gaseous (SiF3)2O⁻, doublet, anion of: hexafluorodisiloxane by ωB97X-D3(BJ) (remark: the ion is at best metastable) => shortest Si-F bond length 1.594 Å, longest Si-F bond length 1.675 Å, shortest Si-O bond length 1.573 Å, longest Si-O bond length 1.794 Å